Crystal	Functional	Remark	Adatom adsorption energy E_ads (gas-phase atom as zero, negative if bound) [eV]
one adsorbed Rh atom on an Cu(111) substrate	RPBE	the same calculation in r2SCAN+rVV10 missed its lab check on metal adatoms; functionals disagree on its spin	-2.979